When the gas-phase reaction Zn(iPr-amd)(C2H5) → Zn(CH3CH(CH3)NC(CH3)NH)(C2H5) + CH3CHCH2 (iPr-amd: N,N'-diisopropylacetamidinate) is calculated with r²SCAN-D4//PBE0-D3(BJ) (remark: not checked against measurements), the reaction enthalpy at 298 K is 78.2 kJ/mol. When the gas-phase reaction CF3CHCHC(CF3)O → CF2CHCHC(CF3)O + F is calculated with CCSD(T)//PBE0-D3(BJ) (remark: not checked against measurements), the reaction enthalpy at 298 K is 445.7 kJ/mol. We ran PW6B95-D3(BJ)//ωB97X-D3(BJ) on the gas-phase reaction Al(CH3CH(CH3)O)(CH3)2 + cyclo[NHSiH2NHSiH2] → Al(NHSiH2NHSiH2CH3)(CH3CH(CH3)O)(CH3) (second reactant: a molecular model of a silazane ring of two Si; surface modeled: silicon nitride) (remark: not checked against measurements; the new group bends back onto the metal, which a surface may not allow; a structure keeps a stray imaginary mode) and found that its reaction enthalpy at 298 K is -164.2 kJ/mol. We ran rev-vdW-DF2//PBE0-D3(BJ) on the gas-phase reaction BH2OH → BH2O + H (remark: not checked against measurements) and found that its reaction enthalpy at 298 K is 393.9 kJ/mol. We ran r²SCAN-D4//PBE0-D3(BJ) on the gas-phase reaction PCl3 + NH3 → PCl2(NH2) + HCl (remark: not checked against measurements) and found that its reaction enthalpy at 298 K is 2.1 kJ/mol. When the gas-phase reaction Al(MeCp)I2 → AlI2 + MeCp is calculated with PBE0-D3(BJ) (remark: not checked against measurements), the reaction enthalpy at 298 K is 310.5 kJ/mol and the reaction entropy at 298 K and 1 bar is 191 J/(mol K). We ran CCSD(T)//ωB97X-D3(BJ) on the gas-phase reaction RuO4 + Si(OSiH3)3 → RuO3 + Si(O)(OSiH3)3 (second reactant: a molecular model of an E′ centre, which is a threefold Si with an unpaired electron; surface modeled: silica) (remark: not checked against measurements; the pair has a much lower bound form, so the molecule may stay on the site instead) and found that its reaction enthalpy at 298 K is -115.2 kJ/mol. When the gas-phase protolysis Ni(CH2CHCH2)Cp + HCl → Ni(CH2CHCH2)Cl + CpH is calculated with PBE0-D3(BJ)//ωB97X-D3(BJ) (remark: the same calculation in ωB97M-V missed its lab check on transition metals' reaction enthalpies), the reaction enthalpy at 298 K is 44.2 kJ/mol. We ran ωB97M-V//PBE0-D3(BJ) on the gas-phase reaction Hf(MeCp)Et3 → Hf(MeCp)HEt2 + C2H4 (remark: not checked against measurements) and found that its reaction enthalpy at 298 K is 116.8 kJ/mol, its Gibbs energy of reaction at 298 K and 1 bar is 74 kJ/mol, its Gibbs energy of reaction at 500 K and 1 bar is 42 kJ/mol and its Gibbs energy of reaction at 700 K and 1 bar is 9 kJ/mol. When the gas-phase reaction MoH2(EtCp)2 → MoH2(EtCp) + EtCp is calculated with RPBE//PBE0-D3(BJ) (remark: not checked against measurements; a ground state's spin is unsure), the reaction enthalpy at 298 K is 405.5 kJ/mol. When the gas-phase reaction BiH2(iPr) → BiH + C3H8 is calculated with r²SCAN-D4//PBE0-D3(BJ) (remark: not checked against measurements; spin-orbit coupling is treated only roughly), the reaction enthalpy at 298 K is -26.2 kJ/mol. When the gas-phase reaction cyclo[C(CH(CH3)2)CH2CH2C(CH3)CHCH] → cyclo[C(CH(CH3)2)CHCH2C(CH2)CHCH] + H2 is calculated with ωB97M-V//PBE0-D3(BJ) (remark: not checked against measurements), the reaction enthalpy at 298 K is 124.0 kJ/mol.